Within r2SCAN, monoclinic Na$_2$Pd$_2$O$_3$ (space group P2$_1$/m) is found to have a theoretical energy band gap of 1.0 eV.